DFT results

Within PBEsol, In₃Ga₂N₅ (#8) ([010] axis strained uniaxially by +0.75%) is found to have a maximum first-shell In–neighbour separation r_max of 2.176 Å and an average lateral strain of -0.219 %.
Within PBE, CuIn2Al3O8 (Cm) (-0.8% biaxial strain in the (001) plane) is found to have a maximum first-shell In–neighbour separation r_max of 2.330 Å and a strain component in the direction normal to (001) of 0.868 %.
Within PBE, InGa4As5 (Imm2) is found to have a maximum first-shell In–neighbour separation r_max of 2.661 Å.
Within PBE, InGaPAs (#25) ((001) plane strained biaxially by -1.5%) is found to have a maximum first-shell In–neighbour separation r_max of 2.624 Å and a strain component in the direction normal to (001) of 1.390 %.